First-principles data

O vacancy near the amorphous SiO₂/amorphous InGaZnO₄ interface, 5.6 Å into the amorphous SiO2 from interface 2, at a site bonded to 2 Si; TASK (remark: one site in one model; one charge is only metastable; not converged with the cell's size; the same calculation in HSE06 missed its lab check); transition level above valence band of amorphous InGaZnO4 (+2/+1): 2.84 eV
O vacancy near the amorphous Al₂O₃/amorphous InGaZnO₄ interface, 0.2 Å into the amorphous InGaZnO4 from interface 1, at a site bonded to 1 Al + 1 Ga + 1 Zn; TASK (remark: one site in one model; a metastable level in HSE06; the same calculation in HSE06 missed its lab check); transition level above valence band of amorphous InGaZnO4 (+1/0): 1.31 eV